Calculated properties

formula, space group, case, functional, remark, result
β-silicon nitride, -, "Al_Si-C_Si pair, charge 0, spin 1/2, about C1 symmetry, nucleus: N with 3 Si at 1.74 to 1.75 Å, 2.82 Å from the atom with the most spin", r2SCAN on HSE06 geometries, -, ¹⁴N NQCC -1.94 MHz; spin density integrated over the atom's Voronoi cell 0.058 electrons
sinoite (disilicon dinitride oxide), -, "N_O defect, charge +1, spin 1, about Cs symmetry, nucleus: N with 2 Si at 1.77 Å, part of the defect and with the most spin", r2SCAN on HSE06 geometries, "HSE06, which gave the structure, may spread the hole too far", ¹⁴N NQCC -3.31 MHz; spin density integrated over the atom's Voronoi cell 1.411 electrons
hexagonal gallium nitride, -, "Ga_N defect, charge 0, spin 1, about C3v symmetry, nucleus: N with 4 Ga at 1.92 to 1.97 Å, 3.39 Å from the atom with the most spin, mean of 3 alike", HSE06 hybrid DFT, "the sign means little, as η is near 1", ¹⁴N NQCC 0.53 MHz; EFG asymmetry parameter η 0.99
wurtzite AlN, P63mc, "Al on N's site, charge 0, spin 1, about C3v symmetry, nucleus: N with 4 Al at 1.85 to 1.90 Å, 3.1 Å from the atom with the most spin, mean of 3 alike", r2SCAN on HSE06 geometries, -, ¹⁴N NQCC -0.85 MHz; spin density integrated over the atom's Voronoi cell 0.016 electrons